{"formula": "Cs₇NbIn₃As₅", "sg": "P-1, triclinic", "xc": "r2SCAN+rVV10", "electron m* at 12° relative to [011] [m₀]": 1.4, "effective electron mass at 26° to the b* axis [m₀]": 2.0, "CB effective mass me* at 16° from the a* direction [m₀]": 3.5}
{"formula": "Ba₆ZnCo₅Si₆O₂₄", "sg": "P1, triclinic", "xc": "r2SCAN+U", "magnetic moment [μ_B/atom]": 0.1}
{"formula": "CaGe₅Br₁₂", "sg": "C2/m, monoclinic", "xc": "r2SCAN+rVV10", "V/N [Å³ per atom]": 30}
{"formula": "AgTeO₄", "sg": "P2₁/c, monoclinic", "xc": "DFT (r2SCAN)", "bulk modulus B0 [GPa]": 125}